First-principles data

Mo7Co6 in R-3m / r2SCAN+rVV10 / average volume per atom: 12.8 Å3/atom
NiCu2Co3 in C2/m, No. 12 / SevenNet-0 (machine-learned potential) / bulk modulus K: 182 GPa